Simulation summary

| Formula | Symmetry | Functional | Result |
|---|---|---|---|
| KNaYF5 | C2/c | r2SCAN meta-GGA | potassium 3p occupation number per atom 6.0; VBM-referenced center of mass of the occupied K 3p partial DOS -9.39 eV; yttrium 4d occupation number per atom 1.0; VBM-referenced center of mass of the occupied Y 4d partial DOS -1.43 eV; fluorine 2p occupation number per atom 5.7; VBM-referenced center of mass of the occupied F 2p partial DOS -0.73 eV |
| Y5Al2Bi2 | Cmce | r²SCAN+rVV10 | yttrium 4d occupation number per atom 2.0; mean energy of the filled yttrium 4d states measured from the Fermi level -1.92 eV; aluminum 3p occupation number per atom 2.6; mean energy of the filled aluminum 3p states measured from the Fermi level -1.64 eV; bismuth 6s occupation number per atom 1.6; mean energy of the filled bismuth 6s states measured from the Fermi level -11.19 eV |
| K2MgZnF6 | P4/mmm | r2SCAN meta-GGA | potassium 3p occupation number per atom 6.0; VBM-referenced center of mass of the occupied K 3p partial DOS -10.43 eV; zinc 3d occupation number per atom 10; VBM-referenced center of mass of the occupied Zn 3d partial DOS -2.95 eV; fluorine 2p occupation number per atom 5.8; VBM-referenced center of mass of the occupied F 2p partial DOS -2.37 eV |
| TiSn6F16 | C2/c | r²SCAN+rVV10 | titanium 3d occupation number per atom 1.7; VBM-referenced center of mass of the occupied Ti 3d partial DOS -5.41 eV; tin 5s occupation number per atom 1.7; VBM-referenced center of mass of the occupied Sn 5s partial DOS -3.07 eV; tin 5p occupation number per atom 0.8; VBM-referenced center of mass of the occupied Sn 5p partial DOS -3.51 eV |